We ran hybrid DFT (HSE06) on O_i near the a-Al$_{2}$O$_{3}$/a-SiO$_{2}$ interface (a-Al$_{2}$O$_{3}$, distance to interface 1 = 2.6 Å, q = +1: bonds to 1 Al + 1 Si, q = -2: bonds to 1 Al + 1 Si) (remark: one site in one model; includes a wider rearrangement of the stack; the defect moves or rebonds away from this site; not converged with the cell's size; an unsure charge correction; its depth differs with its charge; this method missed its lab check) and found that its transition level above valence band of amorphous Al2O3 (-1/-2) is 1.19 eV, its transition level below conduction band of amorphous Al2O3 (-1/-2) is 4.24 eV, its transition level above valence band of amorphous SiO2 (-1/-2) is 1.72 eV and its transition level below conduction band of amorphous SiO2 (-1/-2) is 5.76 eV.